DFT results

amorphous phase of Al3O3N, reaction Al-O + NH3 → Al-NH2 + H-O of one molecule with one Al-O bond, single site selected for low ETS, d(Al–O) = 1.98 Å, attacked Al bonded to 4 O + 1 N, leaving O to 3 Al, ∠Al–O–Al = 89° and 138° from this bond | r2SCAN+rVV10 (remark: a learned potential made the glass; other bonds change too; rough, as the saddle's unstable mode wasn't resolved; the attacked bond doesn't fully break; a higher saddle may lie on the way) | change in zero-point energy from the isolated gas molecule and empty glass to the transition state: 0.07 eV
SiOₓ (amorphous, x = 1.75, cell formula Si40O70), reaction Si-O + HCl → Si-Cl + H-O of one molecule with one Si-O bond, at a typical bond of length 1.62 Å, where the Si under attack has 3 O and 1 Si neighbors and the departing O has 2 Si, at 156° to the bond | r2SCAN+rVV10 (remark: the glass is a bond-switching model; rough, as the saddle's unstable mode wasn't resolved) | change in zero-point energy from the isolated gas molecule and empty glass to the transition state: 0.05 eV
BPSG with an atomic ratio B:P:Si = 3:2:14 (modeled as Si28B6P4O75), reaction P-O + HCl → P-Cl + H-O of one molecule with one P-O bond, P–O scission at a site chosen as representative, 1.56 Å bond, target P bound to 4 O, leaving-group O shared by 1 P and 1 Si with a bridging angle of 138° | r2SCAN+rVV10 (remark: the glass is a bond-switching model; rough, as the saddle's unstable mode wasn't resolved) | change in zero-point energy from the isolated gas molecule and empty glass to the transition state: 0.08 eV